First-principles data

According to GGA-PBEsol, O atoms randomly occupying interstitial sites in Pd2Si (P-62m, No. 189) (concentration of 12.2 per 100 host sites) (remark: from only two cells; the lattice partly rebuilt itself on relaxing; a cell changed shape, which a film might not allow) has an electronic density of states at the Fermi energy, N(EF) of 0.29 states/(eV atom).
According to GGA-PBEsol, a free-standing 1.19 nm thick (0001) film of Co (P63/mmc) (6 atomic layers) (remark: a lower magnetic state may have been missed) has an electronic density of states at the Fermi energy, N(EF) of 0.903 states/(eV atom).
At the RPBE on rescaled r2SCAN geometries level, an isolated 0.59 nm thick (001) slab of NbAs (I41md, No. 109) (non-symmetric slab, 4 layers of atoms, niobium-terminated upper face decorated with ordered hydrogen adatoms at an areal density of 8.3 nm⁻²) (remark: functionals differ widely on its moments) shows a density of states at the Fermi energy per conductor atom of 0.645 states/(eV atom).
At the GGA-PBEsol level, randomly distributed Mo_Si substitutional defects in Mo3Si (Pm-3n, No. 223) (c = 3.1/100 per lattice site, or 12% relative to Si sites only) shows an electronic density of states at the Fermi energy, N(EF) of 0.53 states/(eV atom).
According to RPBE on rescaled r2SCAN geometries, a freestanding [2-1-10]-oriented nanowire, 0.85 nm in diameter, of WC (P-6m2, No. 187) (16 atoms per unit cell, composition W8C8) (remark: functionals differ widely on its moments; its moments gain little, and may vanish with more k-points) has an electronic density of states at the Fermi energy, N(EF) of 0.401 states/(eV atom).
At the PBEsol + non-self-consistent spin-orbit coupling on rescaled r2SCAN geometries level, an isolated 1.13 nm thick (11-20) slab of MoP (P-6m2, No. 187) (7-atomic-layer-thick film) (remark: functionals differ widely on its moments) shows an electronic density of states at the Fermi energy, N(EF) of 0.724 states/(eV atom).
At the r2SCAN on PBEsol geometries level, CoAl with an amorphous structure (melt-quenched, begun with parallel moments) (remark: this functional tends to overestimate metals' moments; a learned potential made the glass) shows a D(EF) of 0.55 states/(eV atom) and an energy above the Pm-3m crystal of 0.362 eV/atom.
According to RPBE on rescaled r2SCAN geometries, a free-standing 0.47 nm diameter [100] nanowire of RuSi (Pm-3m) (4 atoms per repeat, as Ru2Si2) has an electronic density of states at the Fermi energy, N(EF) of 1.28 states/(eV atom).